At the LDA level, a bilayer of α-In2Se3-type Al2Se3 (fourfold side down) on α-In2Se3-type Al2Se3 (fourfold side up) in AcBbA BaAcB stacking (stacking notation starts at the bottom, capitals mark anions) (remark: not checked against measurements) shows an interlayer spacing between the facing atomic planes of 3.226 Å, an interlayer shear mode of rigid layers of 12.6 cm-1 and an interlayer breathing mode of rigid layers of 25.5 cm-1. At the r2SCAN+rVV10 level, a vdW bilayer of In<sub>2</sub>S<sub>3</sub> with α-In<sub>2</sub>Se<sub>3</sub>-type layers stacked AbBcA BaCcB and their four-coordinate sides pointing away from each other (under a normal load of 8 GPa, stacking sequence read from the bottom, uppercase = anion) (remark: not checked against measurements; a layer's own planes slip at some shifts, so it may keep its form only by symmetry) shows an interlayer spacing between the facing atomic planes of 2.353 Å, an electrostatic potential step (vacuum above minus below) of 8.0 mV, an interlayer shear mode of rigid layers of 33.1 cm-1, an interlayer breathing mode of rigid layers of 55.4 cm-1, a mean electrostatic potential at the upper layer's atoms minus the lower's of 6.0 mV and an electron transfer from the lower layer to the upper of -1.55 ×10¹² cm⁻².